DFT results

crystal & space group & theory & result \\
\hline
Sc$_{3}$ZrPt$_{2}$ & Pmc2$_{1}$, #26 & r2SCAN & interband part of Im ε(ω) at a photon energy of 0.5 eV 51; interband part of Im ε(ω) at a photon energy of 0.75 eV 33; interband part of Im ε(ω) at a photon energy of 1 eV 24; interband part of Im ε(ω) at a photon energy of 1.25 eV 21; interband part of Im ε(ω) at a photon energy of 1.5 eV 21; interband part of Im ε(ω) at a photon energy of 2 eV 19 \\
Ti$_{2}$AuZn & P4/mmm, #123 & r2SCAN & interband part of Im ε(ω) at a photon energy of 0.5 eV 63; interband part of Im ε(ω) at a photon energy of 0.75 eV 31; interband part of Im ε(ω) at a photon energy of 1 eV 28; interband part of Im ε(ω) at a photon energy of 1.25 eV 16; interband part of Im ε(ω) at a photon energy of 1.5 eV 16; interband part of Im ε(ω) at a photon energy of 2 eV 15 \\
La$_{6}$Mg$_{23}$Se & Fm-3m, #225 & r2SCAN & interband part of Im ε(ω) at a photon energy of 3 eV 9.6; interband part of Im ε(ω) at a photon energy of 5 eV 3.1 \\
BaNiIn2 & Cmcm & r2SCAN & interband part of Im ε(ω) at a photon energy of 3 eV 11; interband part of Im ε(ω) at a photon energy of 5 eV 5.8 \\
Hf$_{3}$IrAl$_{3}$Si$_{2}$ & P-62m, #189 & r2SCAN & interband part of Im ε(ω) at a photon energy of 0.5 eV 61; interband part of Im ε(ω) at a photon energy of 0.75 eV 41; interband part of Im ε(ω) at a photon energy of 1 eV 31; interband part of Im ε(ω) at a photon energy of 1.25 eV 23; interband part of Im ε(ω) at a photon energy of 1.5 eV 20; interband part of Im ε(ω) at a photon energy of 2 eV 26 \\
NiPdZn6 & P4/mmm & r2SCAN & interband part of Im ε(ω) at a photon energy of 0.5 eV 37; interband part of Im ε(ω) at a photon energy of 0.75 eV 18; interband part of Im ε(ω) at a photon energy of 1 eV 5.5; interband part of Im ε(ω) at a photon energy of 1.25 eV 3.1; interband part of Im ε(ω) at a photon energy of 1.5 eV 3.1; interband part of Im ε(ω) at a photon energy of 2 eV 11 \\
MgGa & P4/mmm, #123 & r2SCAN & interband part of Im ε(ω) at a photon energy of 3 eV 13; interband part of Im ε(ω) at a photon energy of 5 eV 2.0 \\
CaY$_{5}$Zn$_{6}$ & Cmmm, #65 & r2SCAN & interband part of Im ε(ω) at a photon energy of 3 eV 13; interband part of Im ε(ω) at a photon energy of 5 eV 4.6 \\
La$_{4}$YMg$_{2}$ & R-3m, #166 & r2SCAN & interband part of Im ε(ω) at a photon energy of 0.5 eV 76; interband part of Im ε(ω) at a photon energy of 0.75 eV 61; interband part of Im ε(ω) at a photon energy of 1 eV 39; interband part of Im ε(ω) at a photon energy of 1.25 eV 33; interband part of Im ε(ω) at a photon energy of 1.5 eV 35; interband part of Im ε(ω) at a photon energy of 2 eV 20 \\
MoRh6Pt2 & C2/m & r2SCAN & interband part of Im ε(ω) at a photon energy of 3 eV 20; interband part of Im ε(ω) at a photon energy of 5 eV 4.8 \\
IrCuAg & P4/nmm & r2SCAN & interband part of Im ε(ω) at a photon energy of 0.5 eV 69; interband part of Im ε(ω) at a photon energy of 0.75 eV 65; interband part of Im ε(ω) at a photon energy of 1 eV 55; interband part of Im ε(ω) at a photon energy of 1.25 eV 53; interband part of Im ε(ω) at a photon energy of 1.5 eV 47; interband part of Im ε(ω) at a photon energy of 2 eV 25 \\
Sc3CoAl3Ge2 & P-62m & r2SCAN & interband part of Im ε(ω) at a photon energy of 0.5 eV 8.9; interband part of Im ε(ω) at a photon energy of 0.75 eV 6.4; interband part of Im ε(ω) at a photon energy of 1 eV 14; interband part of Im ε(ω) at a photon energy of 1.25 eV 23; interband part of Im ε(ω) at a photon energy of 1.5 eV 23; interband part of Im ε(ω) at a photon energy of 2 eV 20 \\
Sc$_{6}$Rh$_{2}$Sn & Immm, #71 & r2SCAN & interband part of Im ε(ω) at a photon energy of 3 eV 13; interband part of Im ε(ω) at a photon energy of 5 eV 8.6 \\
CaAu$_{8}$Al$_{2}$ & C2/m, #12 & r2SCAN & interband part of Im ε(ω) at a photon energy of 3 eV 8.1; interband part of Im ε(ω) at a photon energy of 5 eV 4.8 \\
MgRuAs & P-62m & r2SCAN & interband part of Im ε(ω) at a photon energy of 3 eV 12; interband part of Im ε(ω) at a photon energy of 5 eV 8.2 \\
LaRuGa$_{2}$ & Pnma, #62 & r2SCAN & interband part of Im ε(ω) at a photon energy of 3 eV 18; interband part of Im ε(ω) at a photon energy of 5 eV 8.9 \\
CaMg$_{2}$Zn$_{9}$ & R-3m, #166 & r2SCAN & interband part of Im ε(ω) at a photon energy of 0.5 eV 109; interband part of Im ε(ω) at a photon energy of 0.75 eV 75; interband part of Im ε(ω) at a photon energy of 1 eV 52; interband part of Im ε(ω) at a photon energy of 1.25 eV 41; interband part of Im ε(ω) at a photon energy of 1.5 eV 36; interband part of Im ε(ω) at a photon energy of 2 eV 39 \\
Ag7Zn2Ga2 & Imm2 & r2SCAN & interband part of Im ε(ω) at a photon energy of 3 eV 8.7; interband part of Im ε(ω) at a photon energy of 5 eV 3.1 \\
Na$_{2}$CdSn & P6$_{3}$/mmc, #194 & r2SCAN & interband part of Im ε(ω) at a photon energy of 3 eV 17; interband part of Im ε(ω) at a photon energy of 5 eV 4.7 \\
Ni$_{5}$Ir & P-62m, #189 & r2SCAN & interband part of Im ε(ω) at a photon energy of 0.5 eV 123; interband part of Im ε(ω) at a photon energy of 0.75 eV 78; interband part of Im ε(ω) at a photon energy of 1 eV 56; interband part of Im ε(ω) at a photon energy of 1.25 eV 46; interband part of Im ε(ω) at a photon energy of 1.5 eV 42; interband part of Im ε(ω) at a photon energy of 2 eV 30 \\
Zr$_{5}$Si$_{2}$Sb & I4/mcm, #140 & r2SCAN & interband part of Im ε(ω) at a photon energy of 3 eV 12; interband part of Im ε(ω) at a photon energy of 5 eV 10 \\
RhIrZn$_{4}$Ge$_{2}$ & P-6m2, #187 & r2SCAN & interband part of Im ε(ω) at a photon energy of 3 eV 13; interband part of Im ε(ω) at a photon energy of 5 eV 12 \\
Pa3Hg & P4/mmm & r2SCAN & interband part of Im ε(ω) at a photon energy of 0.5 eV 147; interband part of Im ε(ω) at a photon energy of 0.75 eV 74; interband part of Im ε(ω) at a photon energy of 1 eV 62; interband part of Im ε(ω) at a photon energy of 1.25 eV 46; interband part of Im ε(ω) at a photon energy of 1.5 eV 38; interband part of Im ε(ω) at a photon energy of 2 eV 32 \\
LaPtAl & Pnma, #62 & r2SCAN & interband part of Im ε(ω) at a photon energy of 3 eV 11; interband part of Im ε(ω) at a photon energy of 5 eV 8.4 \\